transition-state theory on ωB97M-V//r2SCAN+rVV10 run on a-HfO2 with an OH site density of 6.7 sites/nm², tetrakis(dimethylamido)hafnium adsorbed on a full inhibitor layer of benzotriazole (bound by benzotriazole + OH* → C6H4N3* + H2O; 4.2 per nm²), lateral cell area 1.19 nm², under 10 Pa of gas (remark: not checked against measurements; one patch of a glass that a learned potential made; with estimated vibrations) finished: log10 of the equilibrium fractional coverage by the intact molecule, ignoring reactions (250 °C) = -6.6